DFT results

* interstitial H in a-InGaZnO$_{4}$ cooled at a rate of 270 K ps⁻¹, q = -1, H–In = 1.76 Å, H–Zn = 2.10 Å, nearest O at 2.50 Å from H: DFT-r2SCAN (remark: a learned potential made the glass; this method's wavenumbers just missed their lab check) highest harmonic wavenumber of H 1645 cm-1, Bader charge of H -0.38 e